First-principles data

When Ag substituting for one Si atom in the top layer of Si/Ti-terminated Ti₅Si₃(0001) (Ag shifts off the site during geometry optimization) is calculated with rev-vdW-DF2 (remark: this method missed its lab check on pure metals), the E_sub (Ag replacing Si, solid Ag and Si as references) is 1.74 eV and the solute segregation energy (zero at the corresponding site 5.1 Å deep, negative where this site is more stable) is -1.05 eV.
When a single Ir_Al defect 5.4 Å beneath the Al-terminated Al₃Ti(110) surface is calculated with rev-vdW-DF2 (remark: this method missed its lab check on pure metals), the E_sub (Ir replacing Al, solid Ir and Al as references) is -0.43 eV.
When an Pt atom occupying an Zr site in amorphous Ni₅₀Zr₅₀ (site average) is calculated with PBEsol on r²SCAN geometries (remark: not checked against measurements; a learned potential made the glass; only 2 sites gave a value), the substitutional energy with respect to bulk platinum and bulk zirconium is -1.17 eV.
When Pd in place of one Si atom 1.4 Å below the Si-terminated MnP-type RhSi(011) surface (axes b < a < c, Pd relaxes off the site) is calculated with r²SCAN+rVV10 on rescaled rev-vdW-DF2 geometries (remark: the same calculation in rev-vdW-DF2 missed its lab check on pure metals), the E_sub (Pd replacing Si, solid Pd and Si as references) is 2.63 eV and the solute segregation energy (zero at the corresponding site 4.2 Å deep, negative where this site is more stable) is -0.59 eV.